Computed values

formula, symmetry, method, remark, "E_mix (ref. SnO2 and WO2, both P42/mnm) [meV per atom]"
SnW3O8, Immm, RPBE, doubtful: it includes the strain energy of another functional's geometry, 79.36